Simulation summary

When Al6Co5Ir in #65 is calculated with SevenNet-l3i5 (machine-learned potential), the lowest ω_opt(Γ) (< 0 if imaginary) is 115.3 cm-1.

When HgSn2C3N6 in #12 is calculated with DFT (PBEsol), the lowest ω_opt(Γ) (< 0 if imaginary) is -87.95 cm-1.

We ran PET-OMat-S (machine-learned potential) on GaCo5As in #123 and found that its lowest ω_opt(Γ) (< 0 if imaginary) is 104.2 cm-1.

We ran PET-OMat-S (machine-learned potential) on Be2GeSiBi4 in I-4 and found that its lowest ω_opt(Γ) (< 0 if imaginary) is 51.50 cm-1.

We ran DFT (PBEsol) on La2CoPtGa4Al8 in I4/mmm and found that its lowest ω_opt(Γ) (< 0 if imaginary) is 82.78 cm-1.

When WAl3 in I4/mmm is calculated with PET-OMat-S (machine-learned potential), the lowest ω_opt(Γ) (< 0 if imaginary) is 180.0 cm-1.

We ran HSE06+D3(BJ) on C2H5N7O4 in #14 (under an applied pressure of 0.5 GPa) and found that its lowest ω_opt(Γ) (< 0 if imaginary) is 42.57 cm-1.

When Pb2GeI6 in R-3m is calculated with rVV10, the lowest ω_opt(Γ) (< 0 if imaginary) is 14.72 cm-1.